With PET-MAD-S 1.6 (machine-learned potential), we obtain for SnGe2 [I41/amd] (remark: metallic, and in good metals electrons carry most of the heat; the lattice part leaves out scattering by electrons, so may be too high) a mean κ_lat (T = 300 K) of 20.55 W/m-K, a κph(300 K) perpendicular to the c axis of 22.27 W/m-K, a c-axis lattice thermal conductivity at room temperature of 17.11 W/m-K and a directionally averaged lattice thermal conductivity at room temperature without isotope scattering of 22.07 W/m-K.

Calculations on Na2Mg2SbAs [P4/nmm] ((2+2) SL) with PET-OMat-S (machine-learned potential) yield a mean κ_lat (T = 300 K) of 1.159 W/m-K, a κph(300 K) perpendicular to the c axis of 1.429 W/m-K, a c-axis lattice thermal conductivity at room temperature of 0.617 W/m-K and a directionally averaged lattice thermal conductivity at room temperature without isotope scattering of 1.189 W/m-K.